1. trigonal YGaN₂ (P3m1): DFT-PBEsol (remark: doubtful: it includes the strain energy of another functional's geometry) formation enthalpy -0.90 eV/atom
2. tetragonal RbEu₂Ta₃O₁₀ (P4/mmm): PBE+U formation enthalpy -3.34 eV/atom
3. tetragonal Fe₃Ni₄Pt (I4/mmm): DFT-r2SCAN (remark: doubtful: it includes the strain energy of another functional's geometry) formation enthalpy -0.12 eV/atom
4. orthorhombic Ti₂ZrO₆ (Immm): DFT-r2SCAN formation enthalpy -3.28 eV/atom
5. tetragonal Au₄Al₅Ga₃ (P4̄2m), ordered P4̄2m structure with 42% unlike-atom pairs: DFT-PBE formation enthalpy -0.36 eV/atom
6. tetragonal NaTlSe₂ (I4̄m2): r2SCAN+D4 formation enthalpy -0.34 eV/atom
7. tetragonal CdHgBr₄ (P4̄m2): PBE+D3(BJ) formation enthalpy -0.81 eV/atom
8. triclinic AuH₄CoO₄ (P1̄): rVV10 formation enthalpy -0.83 eV/atom
9. Mg10TlIn (C2): RPBE (remark: doubtful: it includes the strain energy of another functional's geometry) formation enthalpy -0.01 eV/atom
10. trigonal VTa₂C₃ (P3̄m1): DFT-PBE formation enthalpy -0.57 eV/atom
11. tetragonal MnNiAl₂ (P4/mmm): DFT-PBE formation enthalpy -0.48 eV/atom
12. In3AlP3Bi (Amm2): DFT (LDA) formation enthalpy -0.02 eV/atom
13. rhombohedral MgZn₅Se₆ (R3): MACE-MPA-0 (machine-learned potential) formation enthalpy -0.81 eV/atom
14. Pb2SnNb3O9 (P-3m1): DFT-r2SCAN formation enthalpy -2.12 eV/atom
15. tetragonal AlVAs₂Br₂ (I4̄m2): DFT-PBE (remark: doubtful: it includes the strain energy of another functional's geometry) formation enthalpy -0.25 eV/atom
16. trigonal In₂B₂N₃P (P3m1): r2SCAN+D3(BJ) formation enthalpy 0.26 eV/atom
17. monoclinic BiSbTe₃ (C2/m): MACE-MPA-0 (machine-learned potential) (remark: doubtful: it includes the strain energy of another functional's geometry) formation enthalpy -0.12 eV/atom
18. tetragonal WZrO₄ (P4/mmm): DFT-PBEsol formation enthalpy -2.50 eV/atom
19. tetragonal GeBi₂S₂Te₂ (I4̄m2): DFT-r2SCAN (remark: doubtful: it includes the strain energy of another functional's geometry) formation enthalpy -0.08 eV/atom
20. trigonal Zn₈S₃Se₃Te₂ (P3m1): r2SCAN+D3(BJ)-ATM formation enthalpy -0.78 eV/atom
21. tetragonal Hf₂MnCo (I4mm): RPBE (remark: doubtful: it includes the strain energy of another functional's geometry) formation enthalpy -0.21 eV/atom
22. triclinic VCo₆PO₁₂ (P1): PBE+U formation enthalpy -1.68 eV/atom
23. 4H-ZnS, P63mc configuration 1 prior to optimization: PBE+D3 formation enthalpy -0.88 eV/atom; vs lab value: ZnS (zincblende, F-43m): formation enthalpy -206 kJ/mol (298.15 K)
24. orthorhombic AgInSeS (I2₁2₁2₁): LAK (remark: doubtful: it includes the strain energy of another functional's geometry) formation enthalpy -0.66 eV/atom
25. orthorhombic HoV₄FeSn₇ (Imm2): DFT-PBE formation enthalpy -0.06 eV/atom
26. orthorhombic Fe₂PtCo (Pmmm): WC (remark: doubtful: it includes the strain energy of another functional's geometry) formation enthalpy -0.05 eV/atom
27. tetragonal CuI₂ (P4/mmm): PBE+D3(BJ) formation enthalpy -0.08 eV/atom
28. orthorhombic AlPb₂VO₆ (Amm2): DFT-PBEsol (remark: doubtful: it includes the strain energy of another functional's geometry) formation enthalpy -2.06 eV/atom
29. trigonal WMoB (P3m1): DFT-PBEsol formation enthalpy -0.18 eV/atom
30. MgSnO2 (P4mm): PBEsol+D3 formation enthalpy -1.84 eV/atom
31. Pb2FeH6 (Fm-3m): DFT-r2SCAN (remark: doubtful: it includes the strain energy of another functional's geometry) formation enthalpy 0.22 eV/atom
32. hexagonal RhCo₃ (P6̄m2): revPBE (remark: doubtful: it includes the strain energy of another functional's geometry) formation enthalpy 0.04 eV/atom